At the EAM (force field) level, Ta$_{5}$Pd$_{2}$ in I4/mmm (+1.6% biaxial strain parallel to (001)) shows a ΔE vs. the undeformed cell of 4.408 meV/atom and an average in-plane stress (tensile positive) of 2.559 GPa.